Calculated properties

When a neutral W-site vacancy (V_W) in ordered Mo0.5W0.5S0.5Se1.5 (space group P3m1, No. 156) (24-atom simulation cell) is calculated with PBE+D3(BJ), the average outward displacement of the defect's nearest neighbors is -0.057 Å and the largest displacement of a host atom is 0.063 Å.
When a neutral Ge-site vacancy (V_Ge) (site 3 of 3) in ordered Ge0.25Si0.75 (space group Pm, No. 6) (24-atom simulation cell) is calculated with DFT-r2SCAN (remark: doubtful: the cells may differ in a second way, such as a distortion that only some of them made, so their differences needn't come from the stated change), the average outward displacement of the defect's nearest neighbors is 0.172 Å and the largest displacement of a host atom is 0.797 Å.
When a neutral Bi-site vacancy (V_Bi) (10-fold site) in intermetallic LuLaPt2Bi2 (space group R3m, No. 160) (24-atom simulation cell) is calculated with DFT-PBE, the average outward displacement of the defect's nearest neighbors is 0.008 Å and the largest displacement of a host atom is 0.176 Å.
When a neutral Fe-on-Ni antisite in FeNiB2 (space group C2/m) (24-atom cell) is calculated with DFT-PBEsol, the average outward displacement of the defect's nearest neighbors is -0.025 Å and the largest displacement of a host atom is 0.059 Å.
When a neutral Mg-site vacancy (V_Mg) (6-fold site) in magnesium antimonide (space group P-3m1, No. 164) (45-atom simulation cell) is calculated with DFT-r2SCAN, the average outward displacement of the defect's nearest neighbors is 0.013 Å and the largest displacement of a host atom is 0.104 Å.
We ran PBE+D3(BJ) on neutral Te on the Se site (Te_Se) (site 3 of 3) in ordered GaTe0.25Se0.75 (space group P3m1, No. 156) (32-atom simulation cell) and found that its average outward displacement of the defect's nearest neighbors is 0.060 Å and its largest displacement of a host atom is 0.061 Å.
We ran DFT-PBE on a neutral O-site vacancy (V_O) (site 2 of 2) in ordered LiTa0.5Nb0.5O3 (space group R3, No. 146) (40-atom simulation cell) and found that its average outward displacement of the defect's nearest neighbors is 0.061 Å and its largest displacement of a host atom is 0.144 Å.
We ran DFT-PBEsol on a neutral Li vacancy (V_Li) (site 2 of 2) in 9R lithium metal (space group R-3m, No. 166) (48-atom simulation cell) and found that its average outward displacement of the defect's nearest neighbors is -0.025 Å and its largest displacement of a host atom is 0.056 Å.
When a neutral Al vacancy (site 5 of 5) in WMoAl10 (space group P312) (36-atom cell) is calculated with DFT-PBEsol, the average outward displacement of the defect's nearest neighbors is -0.029 Å and the largest displacement of a host atom is 0.143 Å.
We ran DFT-PBEsol on a neutral Pd-site vacancy (V_Pd) (site 2 of 2) in PtPd3Ni2Si3 (platinum palladium nickel silicide) (space group Amm2, No. 38) (36-atom simulation cell) and found that its average outward displacement of the defect's nearest neighbors is -0.017 Å and its largest displacement of a host atom is 0.215 Å.
We ran DFT-PBEsol on a neutral Sb-site vacancy (V_Sb) (next to 5 Co, 4 Fe and 2 W) in WFeCo2Sb2 (tungsten iron cobalt antimonide) (space group Pmma, No. 51) (24-atom simulation cell) and found that its average outward displacement of the defect's nearest neighbors is -0.397 Å and its largest displacement of a host atom is 1.119 Å.
We ran DFT-PBEsol on a neutral Nb-site vacancy (V_Nb) in intermetallic NbCo2 (space group Fd-3m, No. 227) (24-atom simulation cell) and found that its average outward displacement of the defect's nearest neighbors is -0.053 Å and its largest displacement of a host atom is 0.307 Å.